crystal  space group  case  functional  remark  workfunction [eV]  measured
Sr6PtBi2  P-62m  (10-10) surface, 7.6 Å film  HSE06  -  2.57  -
ordered Zr0.75Ti0.25As (11-20)  P3m1  slab thickness = 3.7 Å  PBEsol  -  4.55  -
RhCo4  I4/mmm  (001) surface, 8.7 Å film  PBEsol+SOC  -  4.58  -
Tl2HgSiTe4 (001)  I-42m  slab thickness = 17.5 Å  LDA  -  5.29  -
La2Cu3Al  P63/mmc  (10-10) surface, 14.4 Å film  HSE06  -  2.21  -
Nb2Co7  -  (001) surface slab, approximately 12 Å thick, with Cu on the outermost Co sites  PBEsol  -  5.06  -
BaRu2O6 (100)  Pbam  slab thickness = 9.0 Å  HSE06  doubtful  5.12  -
ordered Ta0.5Nb0.5W3 (100)  Imm2  slab thickness = 7.9 Å  PBEsol  -  4.25  -
MgCuS2 (11-20)  P3m1  slab thickness = 3.8 Å  LDA  -  5.80  -
Sr3Au2Sn  P4/mmm  (110) surface, 10.7 Å film  r2SCAN  -  2.77  -
Y2IrSi (010)  Amm2  slab thickness = 8.3 Å  PBEsol  -  3.52  -
BaPtGa3 (100)  I4mm  slab thickness = 6.7 Å  optB88-vdW  -  3.67  -
CaPtSi (010)  Pnma  slab thickness = 4.3 Å  HSE06  doubtful  2.77  -
Rh3Co4 (11-20)  R-3m  slab thickness = 3.9 Å  GAM  -  4.27  -
hcp Co (0001)  P6_3/mmc  slab thickness = 17.9 Å  PBEsol  -  5.13  work function = 5.2 eV (single crystal, (0001) face, angle-resolved photoemission)
ScTiCo2  P4/mmm  (110) surface, 6.3 Å film  PBEsol  -  4.03  -